Simulation summary

Zr2Ni2Ag (space group P4/mbm), Cu substituting for Ni, 1 in 12
functional: hybrid DFT (HSE06)
remark: doubtful: it includes the strain energy of another functional's geometry
substitution energy E_sub: 0.6 eV